Si(111) whose top-layer Si atoms each carry one H, etch step (*Si)Ge(OH)3 + HF(g) + H2O(g) → *SiH + GeF(OH)3(g) + H2O(g) (HF breaking the last Ge-Si back bond, with H2O as the proton's relay), cell area 1.15 nm²; rev-vdW-DF2//r2SCAN+rVV10 (remark: not checked against measurements); initial-state coadsorption energy E_coads for both molecules (negative values indicate binding) -1.12 eV; E_rxn, isolated reactants to isolated products 0.06 eV; ΔE_rxn (separated reactants → adsorbed products, before desorption) -0.65 eV; energy to desorb both gaseous products 0.71 eV
low-cristobalite SiO2(101) carrying 4.9 single silanol (≡Si–OH) sites per nm², etch step (*O)3TiF + HF(g) + H2O(g) → (*O)2TiF2···*OH + H2O(g) (HF adding across the Ti-O back bond, with H2O as the proton's relay; Ti in place of the reacting Si atom), in-plane cell area of 1.63 nm²; HSE06-D3(BJ)//r2SCAN+rVV10 (remark: not checked against measurements; a lower adsorbed state, with the proton already passed, may exist); E(slab with both reactants co-adsorbed) − E(slab) − ΣE(isolated molecules) -1.42 eV
(0001)-oriented β-Si3N4 covered by NH2 and NH species at respective areal densities of 6.0 and 6.0 per nm², etch step (*N)2(*NH)SiCl + HF(g) + H2O(g) → (*N)2(*NH)SiF + HCl(g) + H2O(g) (HF replacing Cl, with H2O as the proton's relay), in-plane cell area of 1.50 nm²; rev-vdW-DF2//r2SCAN+rVV10 (remark: not checked against measurements); E(slab with both reactants co-adsorbed) − E(slab) − ΣE(isolated molecules) -1.10 eV; E(separated products) − E(separated reactants) -0.47 eV; ΔE (separated reactants → adsorbed products) -1.23 eV; ΔE_des for removal of both gas-phase products 0.76 eV